La₂YC₃O₉F₃ (Amm2) by r²SCANh (remark: doubtful: it includes the strain energy of another functional's geometry) → LaCO₃F–YCO₃F mixing energy (P6̄2m endmembers as reference) 7.119 meV atom⁻¹
LaY₂C₃O₉F₃ (Amm2) by LDA (remark: doubtful: it includes the strain energy of another functional's geometry) → LaCO₃F–YCO₃F mixing energy (P6̄2m endmembers as reference) 8.650 meV atom⁻¹